DFT results

crystal, space group, measured, theory, remark, theoretical energy gap [eV]
hexagonal GeSb4Te7, P-3m1, "GeSb4Te7 (amorphous): optical gap 0.5 eV (film, optical transmission)", HSE06@PBE, "doubtful: the step to a band edge, which was taken from another method's bands, may not hold here", 0.30